With HSE, we obtain for ScPb2TaO6 [#38] a calculated band gap of 3.88 eV.
With r²SCAN, we obtain for Ir2Au2Ga3Al3 [#6] a calculated band gap of 0.00 eV.
With PBE+D3(BJ), we obtain for In2Ga2SSe3 [#156] (+1.2% isotropic strain within the (0001) plane) a calculated band gap of 0.41 eV.
Calculations on ScAlIn2N4 [P2/m] (+2% biaxial strain in the (001) plane, other dimensions held) with HSE yield a calculated band gap of 1.57 eV.
With PW91, we obtain for Ni6AuCu2Sn3 [#164] a calculated band gap of 0.00 eV.
With HSE06@PBE, we obtain for Ge3Cl8 [P21/c] (+0.8% uniaxial strain along [010]) a calculated band gap of 2.43 eV.
With HSE06@PBE, we obtain for Pb2ZrSnO6 [#38] (+1% isotropic strain within the (001) plane) a calculated band gap of 3.37 eV.
With HSE06+D4, we obtain for 8H-SiC [#186] (uniaxially strained by -4.5% along [0001], zero transverse strain) a calculated band gap of 2.32 eV. In the lab, unstrained SiC (8H, P63mc) shows a band gap of 2.86 eV (indirect, exciton gap).
Calculations on Rb4CrPtF12 [R-3m] with HSE yield a calculated band gap of 0.00 eV.
Calculations on Hg4SeTe3 [#160] with HSE yield a calculated band gap of 0.00 eV.
Calculations on Na3OCl [#221] (+2% (111) biaxial strain, out-of-plane dimension fixed) with HSE06@PBE yield a calculated band gap of 3.52 eV.
Calculations on BiGaS3 [#161] (under 0.5 GPa) with PBE0 yield a calculated band gap of 2.07 eV.